First-principles data

Calculations on Al₄ZnSb₄S (R3m, #160) with rSCAN yield a calculated band gap of 0.69 eV.